Calculated properties

[r²SCAN] Mg4RhNi(110) in P4/mmm, slab thickness = 8.8 Å (remark: doubtful): near-Fermi-level density of states (DOS, window half-width ≈ 0.2 eV) = 0.460 states/eV per atom
[PBEsol] PdSnS(010) in Pca2_1, slab thickness = 12.2 Å: surface energy γ = 1.1 J/m²